{"formula": "amorphous SiOCN with 11% H (modelled as Si40O40N18C10H14)", "case": "one H2 molecule, at one cell's bottleneck, in a ring of 8 Si, 2 C, 1 N and 5 O atoms, centred 2.1 Å from the nearest atom of the undisturbed glass, closest contact H to O 2.16 Å", "xc": "r²SCAN on r²SCAN+rVV10 geometries", "remark": "not checked against measurements; the glass is a bond-switching model", "activation energy for permeation, from the gas phase to the top of the easiest path through the glass [eV]": 0.44, "bottleneck energy of the easiest diffusion path through the glass, relative to the most stable site [eV]": 0.49}
{"formula": "densified amorphous SiO2", "case": "one CH4 molecule", "xc": "r²SCAN on r²SCAN+rVV10 geometries", "remark": "not checked against measurements; the glass is a bond-switching model", "median of ETS − E_gas for permeation over 5 cells (TS: highest point of the easiest path through the glass, gas: free-gas reference state) [eV]": 2.93, "median diffusion barrier over 5 cells (highest point on the lowest-barrier path through the glass, relative to the lowest-energy site) [eV]": 2.66}
{"formula": "OSG (SiCOH) with one methyl group per Si atom (modeled as Si₂₂C₂₂O₃₃H₆₆)", "case": "one triplet O2 molecule, at the bottleneck of one simulation cell, centered 2.02 Å from the nearest atom of the unperturbed glass, shortest guest–host contact O···H 2.43 Å", "xc": "rev-vdW-DF2 on r²SCAN+rVV10 geometries", "remark": "not checked against measurements; the glass is a bond-switching model; the search can miss sites where the gas takes an electron or reacts; a lower path may be missing", "activation energy for permeation, from the gas phase to the top of the easiest path through the glass [eV]": 0.18, "bottleneck energy of the easiest diffusion path through the glass, relative to the most stable site [eV]": 0.39}
{"formula": "hydrogenated amorphous SiC with 42 atomic percent hydrogen (simulated as Si₄₀C₄₄H₆₀)", "case": "one HF molecule, in the limiting constriction of one cell, whose centre lies 1.34 Å from the nearest atom of the undistorted network, shortest contact 1.24 Å for H···H", "xc": "rev-vdW-DF2 on r²SCAN+rVV10 geometries", "remark": "not checked against measurements; the glass is a bond-switching model", "activation energy for permeation, from the gas phase to the top of the easiest path through the glass [eV]": 0.21, "bottleneck energy of the easiest diffusion path through the glass, relative to the most stable site [eV]": 0.59}
{"formula": "Si₃₀C₁₀O₅₅H₃₀ supercell representing OSG (SiCOH) with 1 terminal methyl per 3 Si", "case": "one CO2 molecule, bottleneck aperture in one simulation box, ringed by 11 Si and 11 O atoms, centered 1.64 Å from the closest atom of the empty glass, 2.38 Å O-to-H closest contact", "xc": "rev-vdW-DF2 on r²SCAN+rVV10 geometries", "remark": "not checked against measurements; the glass is a bond-switching model", "activation energy for permeation, from the gas phase to the top of the easiest path through the glass [eV]": 0.38, "bottleneck energy of the easiest diffusion path through the glass, relative to the most stable site [eV]": 0.73}
{"formula": "methyl-terminated OSG (SiCOH) with Me/Si ≈ 0.67 (Si₂₇C₁₈O₄₅H₅₄ cell)", "case": "one He atom, in one cell's bottleneck window, ringed by 13 silicon and 13 oxygen atoms, centered 1.48 Å from the nearest atom of the unperturbed matrix, closest approach 2.21 Å between helium and hydrogen", "xc": "rev-vdW-DF2 on r²SCAN+rVV10 geometries", "remark": "not checked against measurements; the glass is a bond-switching model", "activation energy for permeation, from the gas phase to the top of the easiest path through the glass [eV]": 0.23, "bottleneck energy of the easiest diffusion path through the glass, relative to the most stable site [eV]": 0.29}
{"formula": "amorphous Si4O5N2", "case": "one Cl2 molecule, at one cell's bottleneck, in a ring of 8 Si, 4 N and 4 O atoms, centred 1.91 Å from the nearest atom of the undisturbed glass, closest contact Cl to O 2.50 Å", "xc": "PBE0-D3(BJ) on r²SCAN+rVV10 geometries", "remark": "not checked against measurements; a learned potential made the glass; for the intact gas, which may also react with the glass", "activation energy for permeation, from the gas phase to the top of the easiest path through the glass [eV]": 4.16, "bottleneck energy of the easiest diffusion path through the glass, relative to the most stable site [eV]": 4.28}
{"formula": "Si₂₈B₆P₄O₇₅ glass (a borophosphosilicate with Si, B and P in the atomic proportions 14:3:2)", "case": "one CO2 molecule, bottleneck ring of one model cell (4 Si, 1 B, 2 P, 7 O), center-to-nearest-atom distance 1.7 Å in the undisturbed glass, minimum contact distance 2.40 Å (C···O)", "xc": "rev-vdW-DF2 on r²SCAN+rVV10 geometries", "remark": "not checked against measurements; the glass is a bond-switching model", "activation energy for permeation, from the gas phase to the top of the easiest path through the glass [eV]": 1.53, "bottleneck energy of the easiest diffusion path through the glass, relative to the most stable site [eV]": 1.83}
{"formula": "OH-containing amorphous SiO₂ (OH/Si molar ratio 1/6, cell composition Si₃₆O₇₅H₆)", "case": "one Ne atom, diffusion bottleneck of a single cell, in an Si7O7 ring, centered 2.15 Å from the closest atom of the guest-free glass, closest contact d(Ne–O) = 2.52 Å", "xc": "PBE0-D3(BJ) on r²SCAN+rVV10 geometries", "remark": "not checked against measurements; the glass is a bond-switching model", "activation energy for permeation, from the gas phase to the top of the easiest path through the glass [eV]": 0.34, "bottleneck energy of the easiest diffusion path through the glass, relative to the most stable site [eV]": 0.43}
{"formula": "hydrogenated amorphous silicon (a-Si:H) containing 10% hydrogen (H₁₂Si₁₀₈ supercell)", "case": "one H2 molecule, site: one cell's bottleneck, ring: 15 Si, center to nearest atom of undisturbed glass: 1.4 Å, shortest contact: H–H 1.62 Å", "xc": "rev-vdW-DF2 on r²SCAN+rVV10 geometries", "remark": "not checked against measurements; a learned potential made the glass; for the intact gas, which may also react with the glass", "activation energy for permeation, from the gas phase to the top of the easiest path through the glass [eV]": 0.84, "bottleneck energy of the easiest diffusion path through the glass, relative to the most stable site [eV]": 0.85}
{"formula": "PSG with a 1:8 P:Si atomic ratio (modeled as Si₃₂P₄O₇₄)", "case": "one H2O molecule, diffusion bottleneck of a single cell, in an Si8O8 ring, centered 1.46 Å from the closest atom of the guest-free glass, closest contact d(H–O) = 1.56 Å", "xc": "r²SCAN+rVV10", "remark": "not checked against measurements; the glass is a bond-switching model; a lower path may be missing", "activation energy for permeation, from the gas phase to the top of the easiest path through the glass [eV]": 0.14, "bottleneck energy of the easiest diffusion path through the glass, relative to the most stable site [eV]": 0.77, "zero-point contribution to the permeation barrier [eV]": 0.14}
{"formula": "carbon-bridged OSG (SiCOH) with bridging CH2:O = 1:3 (model Si32C16O48H32)", "case": "one CO molecule, site: one cell's bottleneck, ring: 8 Si, 2 C, 6 O, center to nearest atom of undisturbed glass: 1.32 Å, shortest contact: O–H 2.35 Å", "xc": "r²SCAN+rVV10", "remark": "not checked against measurements; the glass is a bond-switching model; the top is approximate, as no saddle converged", "activation energy for permeation, from the gas phase to the top of the easiest path through the glass [eV]": 0.48, "bottleneck energy of the easiest diffusion path through the glass, relative to the most stable site [eV]": 0.77, "zero-point contribution to the permeation barrier [eV]": 0.04}
{"formula": "amorphous SiBCN containing 8 atomic percent hydrogen (modeled as Si₂₈B₂₄N₅₄C₈H₁₀)", "case": "one Kr atom, at the bottleneck of one simulation cell, in a ring of 8 Si, 3 B and 11 N atoms, centered 1.94 Å from the nearest atom of the unperturbed glass, shortest contact Kr–H 2.37 Å", "xc": "rev-vdW-DF2 on r²SCAN+rVV10 geometries", "remark": "not checked against measurements; the glass is a bond-switching model", "activation energy for permeation, from the gas phase to the top of the easiest path through the glass [eV]": 2.29}
{"formula": "amorphous silicon oxycarbide with 9% C and no H (modelled as Si42C10O64)", "case": "one H2O molecule, at one cell's bottleneck, centred 2.4 Å from the nearest atom of the undisturbed glass, closest contact H to O 1.98 Å", "xc": "r²SCAN+rVV10", "remark": "not checked against measurements; the glass is a bond-switching model; for the intact gas, which may also react with the glass; the gas only turns or shifts at the saddle; the top is approximate, as no saddle converged", "activation energy for permeation, from the gas phase to the top of the easiest path through the glass [eV]": -0.12, "bottleneck energy of the easiest diffusion path through the glass, relative to the most stable site [eV]": 0.70, "zero-point contribution to the permeation barrier [eV]": 0.08}
{"formula": "amorphous Si₃₆N₂₂C₂₈H₅₄ (SiCN:H, [H] = 39 at.%)", "case": "one Kr atom, at the bottleneck of one simulation cell, centered 1.69 Å from the nearest atom of the unperturbed glass, shortest guest–host contact Kr···H 2.72 Å", "xc": "r²SCAN+rVV10", "remark": "not checked against measurements; the glass is a bond-switching model", "activation energy for permeation, from the gas phase to the top of the easiest path through the glass [eV]": 0.30, "bottleneck energy of the easiest diffusion path through the glass, relative to the most stable site [eV]": 0.60, "zero-point contribution to the permeation barrier [eV]": 0.01}
{"formula": "hydrogen-containing amorphous carbon (36 at.% H, cell formula C₉₆H₅₄)", "case": "one NH3 molecule, site: one cell's bottleneck, ring: 21 C, center to nearest atom of undisturbed glass: 1.25 Å, shortest contact: H–H 1.65 Å", "xc": "r²SCAN+rVV10", "remark": "not checked against measurements; the glass is a bond-switching model; for the intact gas, which may also react with the glass", "activation energy for permeation, from the gas phase to the top of the easiest path through the glass [eV]": 1.30, "bottleneck energy of the easiest diffusion path through the glass, relative to the most stable site [eV]": 1.88, "zero-point contribution to the permeation barrier [eV]": 0.10}